{"compound": "Pd8Au2Te", "space_group": "No. 12", "system": "(1 1 0) slab, 11.6 Å slab", "method": "optB88-vdW", "calculated E_gap [eV]": 0.00}
{"compound": "Y5InAl4", "space_group": "No. 123", "system": "neutral yttrium vacancy (VY) (site 1 of 3), simulation box of 40 atoms", "method": "GGA-PBEsol", "density of states within about 0.4 eV of the Fermi energy [states/eV per atom]": 0.554}
{"compound": "Rb5AuO2Te", "space_group": "No. 123", "method": "RS-DDH", "median optical transition energy [eV]": 8.246}
{"compound": "K2PbHfSe4", "space_group": "No. 10", "system": "hafnium-site tantalum (TaHf), on 1 of 4 sublattice sites", "method": "r²SCAN", "a [Å]": 7.445, "b-axis length [Å]": 4.099, "c-axis length [Å]": 7.861, "⟨d⟩ from the doped site to its 6 NNs [Å]": 2.682, "relative change in volume per atom [%]": -0.657}